Calculated properties

Q: What does HSE06 ΔSCF on r2SCAN+rVV10 geometries give for a surface Hf atom (bonded to 6 O, and to Cl of the adsorbate; 1.1 Å below the adsorbate-free surface's top heavy atom; one of 2 alike) beside intact adsorbed HfCl4 on HfO₂(001) (monoclinic, hydroxylated, bridging OH at 7.6 nm⁻²) (at a coverage of 0.95/nm²) (remark: its lab check passed, but had no case like this; partly dissociated, with a bond stretched by over 18%; its calibration, in a metal, may not carry over; less sure for a transition metal in a compound)?
A: The core-level Hf 4f7/2 binding energy (from the vacuum level of the adsorbate-free surface, calibrated to one measured line) is 21.34 eV.